Calculated properties

MgZnGeO4 (No. 74) | r2SCAN | effective mass of electrons: 0.30 m_e
Zn3TaVO8 (Cmc21) | AK13 (remark: doubtful) | effective mass of electrons: 5.15 m_e
ordered Hg0.25Zn0.75Se0.5Te0.5 (No. 6) | r2SCAN | effective mass of electrons: 0.07 m_e
BeCd3Se4 (I-42m) | PBEsol+D3(BJ) | effective mass of electrons: 0.11 m_e
CsBe4As3 (No. 123) | SCAN+rVV10 | effective mass of electrons: 0.36 m_e
FrRbKH3 (No. 12) | r2SCAN+rVV10 (remark: doubtful) | effective mass of electrons: 0.50 m_e
AlSnTe3 (No. 162) | optPBE-vdW | effective mass of electrons: 0.08 m_e
CaBeZnTe3 (No. 156) | HSE12s | effective mass of electrons: 0.18 m_e
Ba3SeO6 (No. 148) | r2SCAN+rVV10 | effective mass of electrons: 0.60 m_e
Sr5MgSe5S (No. 8) | PBEsol (remark: doubtful) | effective mass of electrons: 0.39 m_e
RbAlBrCl5 (No. 1) | r2SCAN (remark: doubtful) | effective mass of electrons: 3.20 m_e
ordered K2Si0.5Ge0.5As2 (No. 23) | r2SCAN+D3(BJ) | effective mass of electrons: 1.14 m_e
K4Pd2SO5 (Cm) | r2SCAN (remark: doubtful) | effective mass of electrons: 4.23 m_e
ScTlGeI6 (No. 149) | GLLB-SC | effective mass of electrons: 2.40 m_e
MgCd2SeTe2 (No. 156) | LDA | effective mass of electrons: 0.09 m_e
BaSrLaTaO6 (No. 8) | WC | effective mass of electrons: 0.87 m_e
Li4GaBr5 (No. 87) | PBEsol | effective mass of electrons: 0.36 m_e
Li2ZnGeTe4 (No. 82) | HSE06 (remark: doubtful) | effective mass of electrons: 0.60 m_e
BaLuF5 (No. 123) | r2SCAN | effective mass of electrons: 0.66 m_e
Mg4CdZnO6 (No. 164) | LDA | effective mass of electrons: 0.40 m_e
BeZn3S4 (No. 215) | r2SCAN | effective mass of electrons: 0.25 m_e
MgZnCdSeTe2 (No. 5) | r2SCAN | effective mass of electrons: 0.14 m_e
KNaS (No. 194) | MS2 | effective mass of electrons: 0.31 m_e
Li2YRhO4 (No. 10) | PBEsol | effective mass of electrons: 1.41 m_e
ordered Ga0.5Al0.5As0.75Sb0.25 (No. 5) | PBEsol | effective mass of electrons: 0.07 m_e
Sr2BaPbS4 (No. 10) | GLLB-SC | effective mass of electrons: 0.45 m_e
Ca2S3O3 (C2) | PBEsol | effective mass of electrons: 0.61 m_e
KMg2GaO4 (I-42m) | PBEsol | effective mass of electrons: 0.33 m_e
PbGe3Si2N8 (No. 160) | r2SCAN | effective mass of electrons: 0.20 m_e
LiKO (No. 160) | PBEsol | effective mass of electrons: 0.43 m_e
Be2Si2BiSb3 (C2) | r2SCAN | effective mass of electrons: 0.31 m_e
Rb2LaBiSe4 (No. 10) | WC (remark: doubtful) | effective mass of electrons: 0.27 m_e